{"compound": "4H-SiC", "system": "S-for-C substitution, 4H, C(h) site, q = +2", "method": "PBEsol (partly with r²SCAN force constants) + T-matrix", "remark": "not checked against measurements; the defect's scattering is probably a little low; a weak resonance can come from the cell's size", "resonance frequency for phonon scattering [THz]": 6.8}